Computed values

Task: estimate the DD-PBE0 on HSE06 geometries result for a F substitutional in cubic diamond (C) (charge -2, spin 1/2, about Cs symmetry, nucleus: C with 4 C at 1.46 to 1.55 Å, 1.46 Å from the atom with the most spin).
Answer: isotropic ¹³C hyperfine coupling a -23.2 MHz, axial ¹³C hyperfine coupling b (A∥ = a + 2b) 1.02 MHz and net spin on the atom (in its Voronoi cell) -0.005 electrons

Q: What does DD-PBE0 on HSE06 geometries give for a complex of the C self-interstitial and the C self-interstitial in 4H-SiC (4H polytype, charge +1, spin 1/2, about Cs symmetry, nucleus: C with 1 C at 1.39 Å and 3 Si at 1.88 to 1.89 Å, 1.39 Å from the atom with the most spin)?
A: The isotropic ¹³C hyperfine coupling a is -0.11 MHz, the axial ¹³C hyperfine coupling b (A∥ = a + 2b) is 10.8 MHz and the net spin on the atom (in its Voronoi cell) is 0.096 electrons.